Simulation summary

Formula	Case	Functional	Remark	Result
amorphous In-Ga-Zn oxide (In:Ga:Zn = 1:3:6)	O atom (neighbours Zn at 1.90 Å (which has 3 O), Zn at 1.96 Å (4 O), Zn at 1.97 Å (4 O), Zn at 2.00 Å (4 O); 2.68 Å from the defect) at an O vacancy (charge +2; the missing O was bonded to 1 In and 2 Zn; nearest metals In at 2.1 Å, Zn at 2.3 Å, Zn at 3.0 Å, Ga at 3.3 Å and Zn at 3.4 Å), 1 eV broadening, energy scale calibrated to ZnO's measured peak	r²SCAN with a full core hole	not checked against measurements; a learned potential made the glass	X-ray absorption cross-section σ at O K-edge peak 1 of 3 1.21 Mb; O K-edge XAS intensity at the top of peak 2 of 3 (as a cross section) 1.00 Mb; O K-edge NEXAFS cross section at the 3rd of 3 maxima 0.46 Mb
low-density a-InGaZnO₄ model with ρ = 5.53 g·cm⁻³	O atom (neighbours Ga at 1.91 Å (which has 4 O), Zn at 1.98 Å (4 O), Zn at 2.06 Å (4 O), In at 2.27 Å (5 O); 2.33 Å from the defect) at an O vacancy (charge +2; the missing O was bonded to 1 Ga and 2 Zn; nearest metals Zn at 2.2 Å, Ga at 2.3 Å, Zn at 2.5 Å, Zn at 3.1 Å and Ga at 3.7 Å), spectrum broadened by 1 eV, photon energies calibrated using the experimental ZnO peak	r²SCAN with half a core hole	not checked against measurements; a learned potential made the glass	X-ray absorption cross-section σ at O K-edge peak 1 of 2 1.33 Mb; O K-edge XAS intensity at the top of peak 2 of 2 (as a cross section) 0.45 Mb
amorphous In₂O₃	O atom (neighbours In at 2.08 Å (which has 5 O), In at 2.08 Å (5 O), In at 2.30 Å (6 O)), defect-free quenched configuration #3, spectral broadening 1 eV, measured ZnO peak used as the energy calibration standard	r²SCAN with half a core hole	not checked against measurements; a learned potential made the glass	X-ray absorption cross-section σ at O K-edge peak 1 of 4 0.79 Mb; O K-edge XAS intensity at the top of peak 2 of 4 (as a cross section) 0.90 Mb; O K-edge NEXAFS cross section at the 3rd of 4 maxima 0.75 Mb; σ_abs at the 4th of 4 O K-edge maxima 0.54 Mb
amorphous 4:2:3 indium-gallium-zinc oxide	O atom (neighbours Ga at 1.93 Å (which has 4 O), Zn at 1.94 Å (3 O), Zn at 2.00 Å (4 O), Zn at 2.16 Å (4 O); 2.61 Å from the defect) at an O vacancy (charge +2; the missing O was bonded to 2 In and 2 Zn; nearest metals Zn at 2.3 Å, In at 2.5 Å, Zn at 2.6 Å, In at 3.1 Å and In at 3.3 Å), spectrum broadened by 1 eV, photon energies calibrated using the experimental ZnO peak	r²SCAN with half a core hole	not checked against measurements; a learned potential made the glass	X-ray absorption cross-section σ at O K-edge peak 1 of 4 1.15 Mb; O K-edge XAS intensity at the top of peak 2 of 4 (as a cross section) 1.04 Mb; O K-edge NEXAFS cross section at the 3rd of 4 maxima 0.73 Mb; σ_abs at the 4th of 4 O K-edge maxima 0.36 Mb
amorphous 1:1:2 indium-gallium-zinc oxide	O atom (of a hydroxyl; neighbours Zn at 1.98 Å (which has 4 O), In at 2.19 Å (5 O), In at 2.53 Å (6 O); H at 0.970 Å; 0.97 Å from the defect) at interstitial H (charge +1; as a hydroxyl; nearest metals Zn at 2.3 Å, In at 2.6 Å, In at 2.8 Å, Ga at 2.8 Å and Zn at 3.3 Å), spectrum broadened by 1 eV, photon energies calibrated using the experimental ZnO peak	r²SCAN with half a core hole	not checked against measurements; a learned potential made the glass	X-ray absorption cross-section σ at O K-edge peak 1 of 3 1.29 Mb; O K-edge XAS intensity at the top of peak 2 of 3 (as a cross section) 1.07 Mb; O K-edge NEXAFS cross section at the 3rd of 3 maxima 0.62 Mb
amorphous 1:3:2 indium-gallium-zinc oxide	O atom (neighbours Ga at 1.93 Å (which has 4 O), Ga at 1.96 Å (3 O), Ga at 2.01 Å (4 O), In at 2.41 Å (5 O); 2.36 Å from the defect) at an O vacancy (charge 0; the missing O was bonded to 3 Ga; nearest metals Ga at 1.4 Å, Ga at 1.7 Å, Ga at 2.1 Å, Ga at 3.5 Å and Ga at 3.5 Å), spectrum broadened by 1 eV, photon energies calibrated using the experimental ZnO peak	r²SCAN with half a core hole	not checked against measurements; a learned potential made the glass	X-ray absorption cross-section σ at O K-edge peak 1 of 4 1.26 Mb; O K-edge XAS intensity at the top of peak 2 of 4 (as a cross section) 1.08 Mb; O K-edge NEXAFS cross section at the 3rd of 4 maxima 1.00 Mb; σ_abs at the 4th of 4 O K-edge maxima 0.46 Mb
amorphous 1:2:1 indium-gallium-zinc oxide	O atom (neighbours Ga at 1.84 Å (which has 4 O), Ga at 1.89 Å (4 O), In at 2.17 Å (5 O); 2.66 Å from the defect) at an O vacancy (charge 0; the missing O was bonded to 3 Ga; nearest metals Ga at 1.6 Å, Ga at 1.6 Å, Ga at 2.4 Å, Ga at 3.2 Å and Zn at 3.4 Å), spectrum broadened by 1 eV, photon energies calibrated using the experimental ZnO peak	r²SCAN with a full core hole	not checked against measurements; a learned potential made the glass	X-ray absorption cross-section σ at O K-edge peak 1 of 5 1.03 Mb; O K-edge XAS intensity at the top of peak 2 of 5 (as a cross section) 0.80 Mb; O K-edge NEXAFS cross section at the 3rd of 5 maxima 0.90 Mb; σ_abs at the 4th of 5 O K-edge maxima 0.74 Mb; σ_abs at the 5th of 5 O K-edge maxima 0.39 Mb
amorphous 3:1:2 indium-gallium-zinc oxide	O atom (neighbours Zn at 1.89 Å (which has 4 O), In at 2.06 Å (6 O), In at 2.11 Å (5 O)), defect-free quenched configuration #1, spectral broadening 1 eV, measured ZnO peak used as the energy calibration standard	r²SCAN with a full core hole	not checked against measurements; a learned potential made the glass	X-ray absorption cross-section σ at O K-edge peak 1 of 2 0.71 Mb; O K-edge XAS intensity at the top of peak 2 of 2 (as a cross section) 0.94 Mb
amorphous In-Ga-Zn oxide (In:Ga:Zn = 4:1:1)	O atom (of a hydroxyl; neighbours Zn at 1.99 Å (which has 5 O), Ga at 2.07 Å (5 O), In at 2.24 Å (6 O); H at 1.025 Å; 1.03 Å from the defect) at interstitial H (charge +1; as a hydroxyl; nearest metals Zn at 2.3 Å, In at 2.6 Å, Ga at 2.7 Å, In at 2.7 Å and In at 2.9 Å), 1 eV broadening, energy scale calibrated to ZnO's measured peak	r²SCAN with a full core hole	not checked against measurements; a learned potential made the glass; includes a lasting rearrangement of the glass	X-ray absorption cross-section σ at O K-edge peak 1 of 2 0.63 Mb; O K-edge XAS intensity at the top of peak 2 of 2 (as a cross section) 1.29 Mb
amorphous In-Ga oxide (In:Ga = 3:1)	O atom (neighbours In at 2.04 Å (which has 4 O), In at 2.06 Å (5 O), In at 2.09 Å (5 O); 2.54 Å from the defect) at an O vacancy (charge 0; the missing O was bonded to 2 In and 1 Ga; nearest metals Ga at 1.6 Å, In at 2.2 Å, In at 2.6 Å, Ga at 3.0 Å and In at 3.6 Å), 1 eV broadening, energy scale calibrated to ZnO's measured peak	r²SCAN with half a core hole	not checked against measurements; a learned potential made the glass	X-ray absorption cross-section σ at O K-edge peak 1 of 2 1.29 Mb; O K-edge XAS intensity at the top of peak 2 of 2 (as a cross section) 0.81 Mb
amorphous In-Ga-Zn oxide (In:Ga:Zn = 5:1:6)	O atom (neighbours In at 2.13 Å (which has 6 O), In at 2.17 Å (5 O), In at 2.18 Å (5 O), In at 2.23 Å (6 O)), defect-free, quenched sample 1, 1 eV broadening, energy scale calibrated to ZnO's measured peak	r²SCAN with half a core hole	not checked against measurements; a learned potential made the glass	X-ray absorption cross-section σ at O K-edge peak 1 of 2 1.00 Mb; O K-edge XAS intensity at the top of peak 2 of 2 (as a cross section) 1.11 Mb
amorphous Ga₂O₃	O atom (neighbours Ga at 1.83 Å (which has 4 O), Ga at 1.83 Å (4 O), Ga at 2.02 Å (6 O)), defect-free quenched configuration #1, spectral broadening 1 eV, measured ZnO peak used as the energy calibration standard	r²SCAN with a full core hole	not checked against measurements; a learned potential made the glass	X-ray absorption cross-section σ at O K-edge peak 1 of 4 0.91 Mb; O K-edge XAS intensity at the top of peak 2 of 4 (as a cross section) 0.98 Mb; O K-edge NEXAFS cross section at the 3rd of 4 maxima 0.99 Mb; σ_abs at the 4th of 4 O K-edge maxima 0.46 Mb